First-principles data

Formula  Space group  System  Theory  Result
hexagonal InAlO3  No. 194  (10-10) surface plane, 5.6 Å thick  PBE0@PBE  calculated smallest direct gap 3.900 eV
copper  -  (110) surface slab, around 11 angstroms thick, outermost copper swapped out for silver  DFT-PBEsol  density of states within about 0.2 eV of the Fermi level 0.292 states/eV per atom